{"compound": "YSc3Cu4", "space_group": "P4/mmm", "system": "neutral Sc monovacancy (site 3 of 3), 32-atom cell", "method": "BEEF-vdW", "near-Fermi-level density of states (DOS, window half-width ≈ 0.4 eV) [states/eV per atom]": 0.865}